crystal, space group, case, functional, result
SnHgCu2Se3Te, Cm, (010) in-plane biaxial strain of -0.5%, DFT (LDA), "density of states within about 0.2 eV of the Fermi level 0.081 states/eV per atom; energy relative to the unstrained cell 0.308 meV/atom; mean in-plane stress, positive in tension -0.432 GPa"
Fe2YGeSi, I4mm, -, r²SCAN+SOC, density of states within about 0.2 eV of the Fermi level 0.526 states/eV per atom